Computed values

HSE06 predicts that WMo10 in C2/m has a density of states within about 0.4 eV of the Fermi level of 0.453 states/eV per atom.
PBEsol predicts that In incorporated on the Au sublattice (In_Au) in niobium gold nitride (Nb₃AuN) in R3̄m (site fraction 1/7) has a density of states within about 0.4 eV of the Fermi level of 0.759 states/eV per atom.
HSE06 gives zirconium aluminum telluride (Zr₆AlTe₂) in P31m a density of states within about 0.4 eV of the Fermi level of 0.586 states/eV per atom.
optB88-vdW gives Nb incorporated on the W sublattice (Nb_W) in W₂B (tungsten hemiboride) in I4/mcm (site fraction 1/16) a density of states within about 0.4 eV of the Fermi level of 0.539 states/eV per atom.
HSE06 gives Au incorporated on the Ag sublattice (Au_Ag) (next to 10 Ag and 2 Pd) in intermetallic Pd₂Ag₇ in P3̄1m (site fraction 1/21) (remark: doubtful) a density of states within about 0.4 eV of the Fermi level of 0.274 states/eV per atom.
r2SCAN+SOC gives As substituting for Sn in GeSi2C2Sn in P63mc (1 in 8) a density of states within about 0.4 eV of the Fermi level of 0.151 states/eV per atom.
r2SCAN gives the neutral Ni vacancy (V_Ni) (11-fold site) in iron nickel phosphide (FeNi₅P) in P4/mmm (calculated in a cell of 28 atoms) a density of states within about 0.4 eV of the Fermi level of 0.504 states/eV per atom, a spin polarisation near the Fermi level of -27.73 %, a net spin moment of the cell of 20.29 μB and a largest spin moment on one atom of 3.411 μB.
TM predicts that Se incorporated on the Co sublattice (Se_Co) in delafossite PtCoO₂ (site fraction 1/7) has a density of states within about 0.4 eV of the Fermi level of 0.445 states/eV per atom.
r2SCAN+rVV10 predicts that Ir incorporated on the Co sublattice (Ir_Co) in intermetallic TaCoAl₅ in P4/mmm (site fraction 1/4) has a density of states within about 0.4 eV of the Fermi level of 0.433 states/eV per atom.
SG4 predicts that Sc incorporated on the Nb sublattice (Sc_Nb) in intermetallic Zr₃NbCu₂ in P4/mmm (site fraction 1/4) has a density of states within about 0.4 eV of the Fermi level of 1.058 states/eV per atom.
r2SCAN+D3(BJ) gives intermetallic CaPdAu in C2/m a density of states within about 0.4 eV of the Fermi level of 0.337 states/eV per atom.
TM predicts that the neutral Au vacancy (V_Au) (site 1 of 2) in intermetallic Ca₈PdAu₅ in I4̄ (calculated in a cell of 28 atoms) has a density of states within about 0.4 eV of the Fermi level of 0.566 states/eV per atom.
HSE06 predicts that Se incorporated on the B sublattice (Se_B) in platinum boride (Pt₃B) in P6₃22 (site fraction 1/6) has a density of states within about 0.4 eV of the Fermi level of 0.340 states/eV per atom.
HSE06 predicts that a neutral In-on-Sb antisite defect (In_Sb) (next to 6 In and 2 Sb) in As1 In6 Sb5 in Amm2 (calculated in a cell of 24 atoms) has a density of states within about 0.4 eV of the Fermi level of 0.302 states/eV per atom.
r2SCAN predicts that palladium phosphide (Pd₂P) in Cmc2₁ has a density of states within about 0.4 eV of the Fermi level of 0.339 states/eV per atom.
r2SCAN+SOC predicts that Pt8CuAg in P4/m has a density of states within about 0.4 eV of the Fermi level of 1.010 states/eV per atom.
PBEsol gives strontium vanadium nickel arsenide (SrVNiAs₂) in I4̄m2 a density of states within about 0.4 eV of the Fermi level of 0.572 states/eV per atom, a spin polarisation near the Fermi level of 38.23 % and a largest spin moment on one atom of 1.041 μB.
PBEsol predicts that the neutral Cr vacancy (V_Cr) in intermetallic CrNi₂ in I4/mmm (calculated in a cell of 27 atoms) has a density of states within about 0.4 eV of the Fermi level of 1.232 states/eV per atom.
r2SCAN gives ordered Sn₁.₅Ge₂.₅C in Imm2 a density of states within about 0.4 eV of the Fermi level of 0.175 states/eV per atom.
r2SCAN gives Hf3Zr3TiN8 in R-3m (remark: doubtful) a density of states within about 0.4 eV of the Fermi level of 0.212 states/eV per atom.
r2SCAN predicts that intermetallic FeCo₂ in R3m has a density of states within about 0.4 eV of the Fermi level of 0.782 states/eV per atom, a spin polarisation near the Fermi level of -69.47 % and a largest spin moment on one atom of 3.035 μB.
HISS predicts that the neutral C vacancy (V_C) in Au1 C2 Nb4 Si1 in P6̄m2 (calculated in a cell of 32 atoms) has a density of states within about 0.4 eV of the Fermi level of 0.381 states/eV per atom.
r2SCAN+rVV10 gives the neutral Fe vacancy (V_Fe) in hafnium iron germanide (HfFe₄Ge₂) in P4₂/mnm (calculated in a cell of 28 atoms) a density of states within about 0.4 eV of the Fermi level of 0.592 states/eV per atom, a spin polarisation near the Fermi level of -27.07 %, a net spin moment of the cell of 36.88 μB and a largest spin moment on one atom of 2.852 μB.
TM predicts that MgZn2Al2 in I4/mmm (remark: doubtful: the cell isn't fully relaxed) has a density of states within about 0.4 eV of the Fermi level of 0.299 states/eV per atom.
r2SCAN-L gives the neutral Y vacancy (V_Y) (3-fold site) in yttrium nitride (Y₃N₂) in R3̄m (calculated in a cell of 35 atoms) a density of states within about 0.4 eV of the Fermi level of 0.563 states/eV per atom.
r2SCAN predicts that a neutral In-on-Ag antisite defect (In_Ag) (site 4 of 5) in intermetallic Au₃Ag₁₂In in P4/mmm (calculated in a cell of 32 atoms) has a density of states within about 0.4 eV of the Fermi level of 0.263 states/eV per atom.
r2SCAN gives Zr incorporated on the Hf sublattice (Zr_Hf) (9-fold site) in hafnium nickel germanide (Hf₃Ni₂Ge₃) in Cmcm (16.7% Zr doping) a density of states within about 0.4 eV of the Fermi level of 0.508 states/eV per atom.
r2SCAN+SOC gives intermetallic Nb₄Pd₅ in I4/mmm a density of states within about 0.4 eV of the Fermi level of 0.786 states/eV per atom.
HISS predicts that a neutral Zn-on-Mg antisite defect (Zn_Mg) in intermetallic Sr₅MgZn₂ in Fmmm (calculated in a cell of 32 atoms) has a density of states within about 0.4 eV of the Fermi level of 0.913 states/eV per atom.
r2SCAN predicts that In incorporated on the Sn sublattice (In_Sn) (site 1 of 4) in intermetallic NiAg₁₁Sn₄ in Pmm2 (site fraction 1/8) has a density of states within about 0.4 eV of the Fermi level of 0.316 states/eV per atom.
r2SCAN predicts that intermetallic Mg₄YCu in Cmmm has a density of states within about 0.4 eV of the Fermi level of 0.498 states/eV per atom.
r2SCAN predicts that YRh4B4 in P42/nmc has a density of states within about 0.4 eV of the Fermi level of 0.394 states/eV per atom.